{"formula": "HfNF3* dissociation to HfNF2* + F* on the HfN(100) surface exposing both Hf and N", "xc": "rev-vdW-DF2", "Hf–F distance in the transition state, breaking bond [angstrom]": 3.72, "magnitude of the TS imaginary frequency with the slab atoms held fixed [cm-1]": 78, "q_ads(TS), net Bader charge [e]": -1.65, "ZPE difference between transition state and initial state [eV]": -0.02}